monoclinic Ta2O5(110) covered by orthorhombic Mo2C(010) by r2SCAN+rVV10 (remark: this method failed a lab check: work of separation) → work of separation 2.03 J/m²